First-principles data

1. Cd₂Zn₂LaNaP₄ (space group Pm): DFT (PBEsol) enthalpy of formation -0.51 eV atom⁻¹
2. LuYO3 (space group P3m1), (11-20) surface, 5.4 Å film: BLYP EA 1.55 eV
3. Si₂CGe (space group Pmn2₁): DFT (r2SCAN) density of electronic states g(E) within roughly 0.2 eV on either side of the Fermi level 0.094 states/eV per atom
4. beta-beryllium oxide, neutral O-site vacancy, O-rich limit, 32-atom supercell: DFT-LDA (remark: doubtful: it includes the strain energy of another functional's geometry) formation energy E_f 8.08 eV
5. HfSiC₂(112̄0) (space group R3m), thickness t = 9.8 Å: DFT (PBE) calculated E_g 0.82 eV
6. Al₂InScZn₂O₈ (space group C2/m): DFT (PBEsol) relative permittivity ε_r (electronic contribution, averaged over directions) 4.092, mean long-wavelength refractive index 2.023
7. monoclinic Ga2S3 (space group Cc), (010) surface, 6.6 Å film: AM05 EA 3.80 eV
8. K-Mg-Ga compound K₂Mg₃Ga₃ (space group R3m), neutral antisite Mg on the Ga sublattice (next to 4 Ga and 4 K), vs. pure elements, 32 atoms/cell: PET-OMAD-S (machine-learned potential) formation energy E_f -0.02 eV
9. 4H-NbSe2 (space group P-6m2): DFT-LDA density of electronic states g(E) within roughly 0.4 eV on either side of the Fermi level 0.744 states/eV per atom
10. zirconium titanium oxide ZrTi₃O₈ (space group Cmmm), (010)-oriented surface, thickness t = 10.0 Å: r2SCAN+rVV10 specific surface energy 1.19 J/m²
11. TiNbMo2 (space group Imm2): DFT (PBE) enthalpy of formation -0.13 eV atom⁻¹
12. lithium phosphide LiP₅ (space group Pna2₁), (100)-oriented surface, thickness t = 10.5 Å: DFT (PBEsol) EA 3.88 eV
13. GaN, (10-10) film, about 8 Å thick: TPSS E_vac − E_VBM 5.60 eV
14. GaIn₄As₂Sb₃(112̄0) (space group R3m), thickness t = 9.0 Å: revPBE+D3(BJ) EA 3.93 eV
15. CdSbS2Cl (space group Pnma), (001) surface, 19.2 Å film: DFT-LDA E_vac − E_VBM 5.46 eV
16. GaAl₂P₂As(112̄0) (space group P3m1), thickness t = 7.8 Å: DFT (r2SCAN) specific surface energy 0.91 J/m²
17. Cd₂SSe(112̄0) (space group R3̄m), thickness t = 8.0 Å: PW91 E_vac − E_VBM 5.10 eV
18. hafnon (hafnium silicate), substitutional Sb on the Si site, substituted fraction x = 1/8: DFT-LDA (remark: doubtful: it includes the strain energy of another functional's geometry) ΔE_sub 8.66 eV
19. GeSc₂Se₂Te₂ (space group R3m), substitutional P on the Se site (3-fold site), substituted fraction x = 1/8: DFT-LDA (remark: doubtful: it includes the strain energy of another functional's geometry) ΔE_sub 1.61 eV
20. PbSb₂O₃S₃ (space group Cm), neutral Sb-site vacancy, vs. pure elements, 27 atoms/cell: DFT (r2SCAN) formation energy E_f 4.44 eV
21. NiSi (nickel monosilicide) (space group Pmmn), (010)-oriented surface, thickness t = 11.5 Å: DFT (PBE) E_vac − E_F 4.89 eV [experiment: NiSi (Pnma): work function = 4.84 eV]
22. SnGeSi2O8 (space group C2): rigid-ion Morse (force field) compression modulus 5 GPa
23. rock-salt AgBr (space group Fm-3m), (001) surface, 8.8 Å film: HSE06@PBE E_vac − E_VBM 6.45 eV [experiment: AgBr (Fm-3m): ionisation energy = 6 eV (photoemission threshold)]
24. hafnium titanium nitride HfTi₃N₂ (space group Amm2), (010)-oriented surface, thickness t = 3.5 Å: DFT (r2SCAN) average nearest-neighbour interatomic distance 2.053 angstrom, distance between the top and bottom atomic planes of the slab 2.583 angstrom, smallest interatomic separation 2.013 angstrom
25. MoPt2-type VPt2 (space group Immm), (010) surface, 9.6 Å film: DFT (PBE) specific surface energy 2.69 J/m²
26. As₄Sb₄Se₅STe₆ (space group P1̄): PET-OMat-S+D3(BJ) (machine-learned potential) enthalpy of formation -0.13 eV atom⁻¹
27. TaRuN (space group P4/nmm), neutral Ta vacancy, 24-atom cell: DFT (PBEsol) density of electronic states g(E) within roughly 0.4 eV on either side of the Fermi level 0.671 states/eV per atom
28. Sr₂N (strontium subnitride) (space group R3̄m), (112̄0)-oriented surface, thickness t = 9.5 Å: DFT (PBEsol) specific surface energy 0.65 J/m²
29. Ti5VO10 (space group Amm2), N substituting for O (site 1 of 6), 5% N: DFT (PBEsol) length of lattice vector a 9.816 angstrom, b lattice parameter 3.836 angstrom, unit cell dimension c 9.506 angstrom, average distance from the dopant site to its 4 nearest neighbors 1.970 angstrom, volume change per atom -0.867 %
30. SnGeO₄(001) (space group I4₁/a), thickness t = 8.0 Å: MS2 E_vac − E_VBM 8.07 eV
31. cobalt nickel silicide CoNiSi₄ (space group C2/m), (110)-oriented surface, thickness t = 10.8 Å: DFT (PBE) E_vac − E_F 4.99 eV
32. cesium manganese phosphide CsMn₂P₂ (space group I4/mmm), neutral Cs-site vacancy, vs. pure elements, 25 atoms/cell: DFT (PBEsol) (remark: doubtful: the run may have ended in a false, metastable or unconverged electronic or spin state) formation energy E_f 1.56 eV